formula, space group, case, functional, result
Br6CrCu2, "R3, No. 146", with the lattice vectors of Cu2CrCl6, rev-vdW-DF2+SOC, net magnetic moment μ 0.23 μB/atom
lutetium(III) sulfide, "R-3m, No. 166", "under biaxial strain of +2% in the (0001) plane, other dimensions fixed", HSE06+D3, mean nearest-neighbour distance 2.645 Å; minimum first-shell distance around Lu 2.584 Å; longest Lu bond length in the first coordination shell 2.892 Å
Cr2HfS8Zr2, "C2/m, No. 12", -, PBEsol, E_f -1.24 eV per atom
CrF6In, "R-3, No. 148", -, QSGW, calculated E_g 9.31 eV
ordered Ni5Sn0.5Si0.5Se2, "Cmmm, No. 65", -2.4% strain applied along the [001] axis, rev-vdW-DF2, average volume per atom 14.6 Å³/atom
LaMn2SiN, Cmcm, -, WC, net magnetic moment μ 0.00 μB/atom
AsBOTa, "P4/nmm, No. 129", -, PBEsol+SOC, DOS near E_F (about ±0.2 eV) 0.508 states/eV per atom
MgZnV2O6, Amm2, spins parallel, HSE06, largest local magnetic moment (spin contribution) 1.030 μB